Calculated properties

Th2S3-type Ti2O3, (001) face, t_film = 12.3 Å by MACE-MPA-0 (machine-learned potential) => specific surface energy 1.47 J m⁻²
ZrNbN2 (space group P3m1), neutral Zr vacancy, 36-atom cell by GGA-PBEsol => mean outward displacement of first-shell atoms from the defect site 0.062 angstrom, maximum host-atom displacement Δr_max 0.079 angstrom
Ga3AsSb2 (space group I-4m2), (100) surface, 8.5 Å film by DFT-LDA => ionization potential (IP) 4.78 eV
LaSi2NbO8 (space group #119) by optB88-vdW (remark: doubtful) => harmonic average of the effective mass of holes over crystal directions 1.309 m₀
NbW2Si6 (space group #12), (100) face, t_film = 4.0 Å by GGA-PBE => average nearest-neighbor distance ⟨dNN⟩ 2.437 angstrom, film thickness measured between the outermost atomic centers 2.815 angstrom, shortest interatomic distance 2.301 angstrom
TiTaSi4 (space group Amm2), (010) surface, 7.1 Å film by GGA-PBEsol => average nearest-neighbor distance ⟨dNN⟩ 2.466 angstrom, film thickness measured between the outermost atomic centers 5.804 angstrom, shortest interatomic distance 2.367 angstrom
ordered Ge0.8Sn0.1Si0.1 (space group #8) by GGA-PBEsol => calculated density 5.131 g/cm³, average nearest-neighbor distance ⟨dNN⟩ 2.452 angstrom, a-axis length 21.06 angstrom, lattice parameter b 4.053 angstrom, lattice parameter c 5.734 angstrom, cell angle beta (conventional cell) 105.8 °
orthorhombic PbCl2, (010) face, t_film = 6.7 Å by GGA-PBE => electron affinity 4.46 eV